## indium gallium oxide (amorphous, 1 In per 5 Ga), O atom (bonded to 3 Ga; 3.33 Å from the defect) at interstitial H (charge +1; as a hydroxyl; nearest metals Ga at 2.5 Å, Ga at 2.6 Å, In at 2.8 Å, Ga at 2.8 Å and In at 2.9 Å)
r2SCAN results
remark: not checked against measurements; a learned potential made the glass; without the cell's charged background, about 0.2 eV higher per unit of positive charge; with the core hole its sign may differ
initial-state O 1s binding-energy shift (relative to its element's mean in the defect-free film): 0.17 eV
initial-state O 1s binding-energy shift (relative to the same atom without the defect): 0.11 eV